Computed values

bare Ir(111), surface Ir atom (bonded to 9 Ir, and to Si of the adsorbate; 0.1 Å above the adsorbate-free surface's top heavy atom; one of 3 alike) beside reacted Si2Cl6 (split into Cl2Si (on Ir), Cl3Si (on Ir) and Cl (on Ir)), coverage 0.98 per nm² by r2SCAN on r2SCAN+rVV10 geometries (remark: other products may be lower) → Ir Bader charge (ground state) -0.51 e, Ir Bader charge (core-hole state, incl. hole charge) -0.61 e, initial-state Ir 4f7/2 CLS range over like atoms (max − min) 0.10 eV